First-principles data

When orthorhombic WSnSi [Cmcm] is calculated with GGA-PBEsol (remark: doubtful), the near-Fermi-level density of states (DOS, window half-width ≈ 0.2 eV) is 0.143 states/eV per atom.
When tetragonal CaMoSe2Cl [I-4m2] is calculated with GGA-PBE, the near-Fermi-level density of states (DOS, window half-width ≈ 0.2 eV) is 0.559 states/eV per atom.
When trigonal LiMo3S6 [P-3m1] is calculated with GFN1-xTB (tight binding), the near-Fermi-level density of states (DOS, window half-width ≈ 0.2 eV) is 0.672 states/eV per atom, the G_Hill is 27.07 GPa, the Young's modulus (Voigt–Reuss–Hill average) is 69.87 GPa, the single-crystal elastic constant C11 is 98.85 GPa, the single-crystal elastic constant C12 is 33.22 GPa and the single-crystal elastic constant C13 is 32.22 GPa.
We ran r²SCAN on monoclinic NiCuSe2S2 [P2/m] (+6.75% [010]/[100] shear strain) and found that its near-Fermi-level density of states (DOS, window half-width ≈ 0.2 eV) is 0.528 states/eV per atom.
When tetragonal RuRe4 [I4/mmm] (pressure: 3 GPa) is calculated with LDA (VWN), the near-Fermi-level density of states (DOS, window half-width ≈ 0.2 eV) is 0.970 states/eV per atom.
We ran AM05 on monoclinic PdNi3Ge2Si2 [Pm] (+0.75% (010) biaxial strain) and found that its near-Fermi-level density of states (DOS, window half-width ≈ 0.2 eV) is 0.310 states/eV per atom.
We ran revPBE on hexagonal Cd2AsI [P-6m2] and found that its near-Fermi-level density of states (DOS, window half-width ≈ 0.2 eV) is 0.218 states/eV per atom and its mean carrier speed at the Fermi energy is 4.745 10⁵ m/s.
We ran revTPSS on tetragonal antimony trioxide [P42/mcm] (remark: doubtful) and found that its near-Fermi-level density of states (DOS, window half-width ≈ 0.2 eV) is 0.105 states/eV per atom.